First-principles data

compound; space group; method; DOS near EF (about ±0.2 eV) [states/eV per atom]
HfMoCo4; F-43m; PBEsol; 1.590